RhTa5 (010) (space group Cmmm), 6.8 Å slab | hybrid DFT (HSE06) | electronic DOS in a window of about ±0.2 eV centered on the Fermi energy: 0.782 states/eV per atom
SnAuAg (110) (space group F-43m), 11.3 Å slab | mBEEF | computed energy gap: 0.00 eV
InCu2Ca5 (space group Fmmm), neutral In vacancy defect, supercell size: 32 atoms, reference: pure elements | hybrid DFT (HSE06) (remark: doubtful: it includes the strain energy of another functional's geometry) | formation energy E_f: 1.84 eV
BiSnAuNi (11-20) (space group P3m1), 8.4 Å slab | HISS | computed energy gap: 0.00 eV
Ga6Ir4Y, (001)-oriented film, with a thickness of about 9 Å, orientation given in the ordered crystal's own axes | mBEEF | electronic DOS in a window of about ±0.2 eV centered on the Fermi energy: 0.517 states/eV per atom
NaK3Cs2I6 (space group Cm) | DFT (r2SCAN) | hole conductivity effective mass (directional harmonic mean): 1.326 m_0 | E_mix (ref. CsK2I3 and CsNa2I3, both P-3m1): 5.634 meV per atom
SnNi2Te2 (space group P63/mmc), free-standing 2D crystal, 1 ML | rev-vdW-DF2 | electron work function: 5.13 eV
VMg5O6 (space group C2/m), neutral Mg vacancy defect (site 3 of 3), 36-atom simulation cell | DFT (r2SCAN) | total spin magnetic moment of the cell: 7 Bohr magnetons | largest local magnetic moment (spin contribution): 1.973 Bohr magnetons